GGA-PBEsol gives wurtzite SiGe an E_form of 0.03 eV per atom.

GGA-PBEsol predicts that a thin (100)-oriented layer of TaMoGe2Si2 (≈8-Å-thick layer, indices in the ordered crystal's lattice basis) has a cell parameter a of 3.280 Å, a lattice parameter b of 6.568 Å, an average nearest-neighbor distance of 2.581 Å and a thickness excluding van der Waals radii of 6.725 Å.

MS2 predicts that triclinic Cd12S10TeSe (P1, #1) has a conduction-band effective mass of 0.14 mₑ.

GGA-PBEsol gives the (010) surface of LiAgCo2O4 (C2/m) (4.3 Å film) an average nearest-neighbor distance of 1.875 Å, a slab thickness between the outermost nuclei of 3.301 Å and a smallest interatomic separation of 1.799 Å.

GGA-PBEsol predicts that Cu substituting for Zn (Cu_Zn) in cubic Mg3ZnO4 (Pm-3m, #221) (sublattice concentration 1/4) (remark: doubtful) has a net spin magnetisation per cell of 1 μB and a largest on-site spin moment of 0.548 μB.

GGA-PBE predicts that a neutral native Mo interstitial (Mo_i) in trigonal WMoS4 (P-3m1, #164) (48-atom supercell) (remark: doubtful: the moment doesn't fit the electron count, so bands are partly filled on this k-mesh) has a net spin magnetisation per cell of 0.771 μB and a largest on-site spin moment of 0.312 μB.

GGA-PBE predicts that a neutral Fe-on-Al antisite (Fe_Al) (14-fold site) in tetragonal YFe4Al8 (I4/mmm, #139) (26-atom supercell, referenced to the pure elements) (remark: doubtful: it includes the strain energy of another functional's geometry) has a ΔE_f of 0.78 eV.

SevenNet-l3i5 (machine-learned potential) gives a neutral vanadium vacancy (Vac_V) in trigonal Ta2VC3 (P-3m1, #164) (24-atom supercell, referenced to the pure elements) a ΔE_f of 4.72 eV.

WC predicts that orthorhombic CaAg (Cmcm, #63) has a N(E) within ~0.2 eV of E_F of 0.589 states/eV per atom and an average Fermi velocity of 5.451 10⁵ m/s.

GGA-PBE gives fcc platinum(110) surface (thickness t = 4.2 Å) a N(E) within ~0.2 eV of E_F of 2.530 states/eV per atom.

GGA-PBE predicts that a neutral Mg vacancy (V_Mg) in tetragonal magnesium chloride (P4_2/mnm, #136) (biaxial ε_∥ = -1% on (001), 24 atoms/cell) has a mean outward relaxation of the nearest neighbours around the defect of 0.065 Å and a largest displacement of a host atom of 0.091 Å.

r2SCAN+D3(BJ) gives a two-dimensional crystal of 4H-tin disulfide (layer count 1) an electron affinity χ of 5.18 eV. Measurements on SnS2 (P-3m1) find an electron affinity of 4.16 eV (single crystal, 300 K, slight surface contamination, possible band bending, XPS and IPES).

GGA-PBE gives tetragonal tungsten digermanide(001) surface (I4/mmm, #139) (thickness t = 16.4 Å) (remark: doubtful: it includes the strain energy of another functional's geometry) a surface formation energy of 1.45 J/m².

vdW-DF-cx predicts that the (001) surface of NiO (Fm-3m) (8.4 Å film) (remark: not the ground state; doubtful: it includes the strain energy of another functional's geometry) has a surface formation energy of 1.21 J/m².

r2SCAN+D3(BJ) predicts that a sheet of HfZrSe4 (C2/m) (1 layer) (remark: doubtful) has a conduction-band effective mass of 0.35 mₑ.

MACE-MPA-0 (machine-learned potential) predicts that triclinic SnSiGeO6 (P1, #1) has a S-wave velocity of the polycrystalline material of 2.376 km/s and a Debye characteristic temperature from elastic data of 315.1 K.

GGA-PBEsol predicts that a neutral Hf vacancy (V_Hf) in tetragonal HfZrC2 (P4/mmm, #123) (32-atom supercell) has a N(E) within ~0.4 eV of E_F of 0.262 states/eV per atom.

GGA-PBE gives δ′-niobium nitride an E_form of -1.15 eV per atom. When NbN (phase not stated) is measured, the formation enthalpy is -246.7 kJ/mol (298 K).

vdW-DF-cx predicts that FeB-type titanium monosilicide (Pnma, #62) has a theoretical band gap of 0.00 eV. In the lab, TiSi (Pnma) shows a band gap of 0 eV (metallic, no gap).

GGA-PBEsol predicts that orthorhombic CoPt2Ni2 (Imm2, #44) has a cell parameter a of 2.634 Å, a lattice parameter b of 3.597 Å, a cell parameter along the c axis of 13.17 Å, a density ρ of 15.08 g cm⁻³, an average nearest-neighbor distance of 2.452 Å and a smallest interatomic separation of 2.384 Å.

DFT-LDA predicts that the (11-20) surface of Al4N3P (P3m1) (8.2 Å film) has a surface formation energy of 1.27 J/m².

rev-vdW-DF2 gives a sheet of InGa2Se3 (Cm) (2 layers) (remark: doubtful) an ionization potential (IP) of 5.62 eV.

GGA-PBE gives the (110) surface of NiSi2 (Fm-3m) (7.7 Å film) a surface formation energy of 1.08 J/m².

SCAN predicts that anatase-type zirconia(001) surface (thickness t = 13.5 Å) has a theoretical band gap of 3.57 eV. In experiments on bulk ZrO2 (phase not stated), the band gap is 5.8 eV (indirect).

r2SCAN+rVV10 gives a sheet of SnPb3O4 (I4mm) (2 layers) (remark: doubtful) an electron affinity χ of 1.85 eV.

PET-OMat-S+D3(BJ) (machine-learned potential) gives 2H-WSSe a volume per atom of 18.7 Å^3/atom.

GGA-PBEsol gives a thin (001)-oriented layer of CaBi2 (thickness of about 9 Å, with substitution of the outermost Ca by La) an E_vac − E_F of 3.55 eV.

GGA-PBEsol predicts that orthorhombic In3P2Sb(010) surface (Imm2, #44) (thickness t = 19.4 Å) has a surface formation energy of 0.69 J/m².

r2SCAN+rVV10 gives tetragonal LuScAu2Sn2 (P-4m2, #115) a volume per atom of 23.0 Å^3/atom.

HSE06 hybrid DFT gives the (100) surface of MgGeO3 (C2/m) (18.5 Å film) an ionization potential (IP) of 9.21 eV.

revPBE predicts that a neutral Ta-on-Zr antisite (Ta_Zr) in hexagonal ZrTaN2 (P-6m2, #187) (36-atom supercell, referenced to the pure elements) (remark: doubtful: it includes the strain energy of another functional's geometry) has a ΔE_f of 1.17 eV.

PET-MAD-S 1.6 (machine-learned potential) predicts that δ′-LiAl3(111) surface (thickness t = 11.6 Å) has a surface formation energy of 0.84 J/m².